Calculations on Ag1 Se4 Sr2 Y1 (space group P2/m) (at 4 GPa) with DFT (r2SCAN) (remark: without LO-TO splitting) yield a highest optical phonon frequency at Γ of 209 cm-1.